Computed values

Crystal, Space group, Theory, Highest Bi-209 NQR transition frequency [MHz]
K23Bi9O24, Cm, r2SCAN+rVV10, 427.4